TiAgAl₂ (100) surface (space group I-4m2, No. 119), 3.9 Å slab by HSE12 → E_vac − E_F 3.8 eV
HfTiNi2 (space group P21/m), (100) surface, 14.2 Å film by mBEEF → E_vac − E_F 4.0 eV
RhCo₃Pt (11-20) surface (space group R3m, No. 160), 3.9 Å slab by r²SCAN → E_vac − E_F 4.7 eV
Ti₂Mo₂Rh (110) surface (space group I4/mmm, No. 139), 6.6 Å slab by r2SCAN+SOC → E_vac − E_F 4.5 eV
SrRu₂GeAs (100) surface (space group I4mm, No. 107), 6.3 Å slab by HSE06 → E_vac − E_F 3.9 eV
AgCu₂Zn₃ (110) surface (space group P4/mmm, No. 123), 6.0 Å slab by N12 → E_vac − E_F 4.2 eV
InGa3, (100) film, about 8 Å thick ({110} on the underlying tetragonal axes), with Zn for the outermost Ga by HSE06 → E_vac − E_F 4.2 eV
RuO₂ (100) surface (space group C2/m, No. 12), 13.8 Å slab by vdW-DF-cx → E_vac − E_F 5.7 eV [experiment: RuO2 (P42/mnm): work function 5 eV (approximate, electrode)]
Nb₃V₄Sn₂ (11-20) surface (space group P-3m1, No. 164), 4.5 Å slab by r²SCAN → E_vac − E_F 4.2 eV
ZrCrAlC (11-20) surface (space group P-6m2, No. 187), 6.1 Å slab by BLYP → E_vac − E_F 2.5 eV
ZrPd₂Zn₂, (100) slab, slab thickness of about 11 Å, indexed in the ordered cell, Pd atoms nearest the surface replaced with Au by TM → E_vac − E_F 4.6 eV
La4RuAu (space group C2/c), (110) surface, 13.9 Å film by PBEsol → E_vac − E_F 2.9 eV